Simulation summary

Within DFT (PBE), GaAuCa in Pnma is found to have a ΔHf of -0.72 eV per atom.
Within r2SCAN+D4, antimony(III) telluride (Sb2Te3) in P4/nmm is found to have a ΔHf of 0.05 eV per atom. Measurements on Sb2Te3 (rhombohedral, R-3m) find a formation enthalpy of -56.5 kJ/mol (298 K).
Within DFT (PBE), AgLiGeO3 in P2_1 is found to have a ΔHf of -1.38 eV per atom.
Within DFT (r2SCAN), Cd2LiCsS3 in P222_1 is found to have a ΔHf of -1.08 eV per atom.
U3P3S in C2 was studied in DFT (r2SCAN), where its ΔHf equals -1.40 eV per atom.
Within rev-vdW-DF2, paraelectric antimony sulfoiodide is found to have a ΔHf of -0.35 eV per atom. In experiments on SbSI (phase not stated), the formation enthalpy is -25.4 kcal/mol (vapour pressure measurement).
gallium iodate (Ga(IO3)3) in P6_3 was studied in DFT (r2SCAN), where its ΔHf equals -0.62 eV per atom.
Within r2SCAN+D4, C4N4S in Cm is found to have a ΔHf of 0.49 eV per atom.
YLaNCl3 in P2_1/m was studied in hybrid DFT (HSE06), where its ΔHf equals -2.31 eV per atom.
PtRhCr2 in P4/mmm was studied in DFT (PBE), where its ΔHf equals -0.22 eV per atom.
AlZnLa2I in P6_3mc was studied in DFT (PBE), where its ΔHf equals -0.74 eV per atom.
Within DFT (r2SCAN), Fe2RhSi in F-43m is found to have a ΔHf of -0.41 eV per atom.